Simulation summary

DFT-r2SCAN predicts that Li2RhF7 (space group C2/c, no. 15) has a calculated density of 3.17 g cm⁻³ and a cohesion energy of 3.69 eV/atom.
r²SCAN+rVV10 gives FrSrSb (space group Pnma) a calculated density of 5.42 g cm⁻³ and a ΔE vs. competing phases of 16 meV/atom.
DFT-PBE predicts that SmIr2B (space group P6_222, no. 180) has a calculated density of 13.87 g cm⁻³, a ΔE vs. competing phases of 113 meV/atom and a DOS(EF) of 0.49 per eV per atom.
DFT-r2SCAN predicts that ScMn2Ni3Sb3 (space group Imm2, no. 44) has a calculated density of 7.24 g cm⁻³, a ΔE vs. competing phases of 42 meV/atom, a cohesion energy of 4.10 eV/atom and a DOS(EF) of 0.31 per eV per atom.